First-principles data

1. wurtzite GaN [P63mc], Rh on Ga's site, charge -1, spin 3/2, about C3v symmetry, nucleus: Ga with 4 N at 1.90 to 1.97 Å, 3.19 Å from the atom with the most spin, mean of 3 alike: r2SCAN on HSE06 geometries (remark: the isotropic part lacks core polarization; in a test radical the isotropic part was over 25% off the all-electron value) isotropic hyperfine parameter a(⁶⁹Ga) 4.25 MHz, anisotropic part (A∥ − a_iso)/2 of the ⁶⁹Ga hyperfine interaction -0.70 MHz